Simulation summary

Within r²SCAN, the (100) Ti₆InSn surface (space group Amm2, no. 38) (Ti₃Sn-terminated, with Ti₃In beneath) is found to have a work function φ of 4.12 eV.
The (102) surface of TlCu4Se3 (space group P4/mmm) (ending in Cu over Cu and Se) was studied in r²SCAN, where its work function φ equals 4.88 eV.
Within r²SCAN, the (100) LaIrIn₂ surface (space group Cmcm, no. 63) (LaIrIn₂-terminated, with LaIrIn₂ beneath) is found to have a work function φ of 3.78 eV.
The (112) surface of LaAg2Si2 (space group I4/mmm) (ending in Si over LaAg2) was studied in r²SCAN, where its work function φ equals 4.02 eV.